Computed values

| formula | case | functional | remark | result |
|---|---|---|---|---|
| In on Si's site near the interface of SiO2 on Si(001) | 3.6 angstroms inside the silicon from interface 1 | HISS | one site in one model; the same calculation in HSE06 missed its lab check | 0/-1 CTL with respect to the VBM of Si 0.31 eV |
| three-coordinated Si dangling-bond site (all three neighbours Si) near the interface of La-doped HfO2/SiO2 on a Si(001) substrate | 0.7 Å below the upper SiO2/Si(001) interface (interface 1), in the Si | HISS | one site in one model; the same calculation in HSE06 failed its lab check | +1/0 CTL with respect to the VBM of Si 0.13 eV; 0/-1 CTL with respect to the VBM of Si 1.22 eV |